Computed values

[hybrid DFT (HSE06)] BeZn3S4 [R3m] (remark: doubtful: it includes the strain energy of another functional's geometry): energy difference ΔE with respect to the P-43m phase = 20.47 meV/atom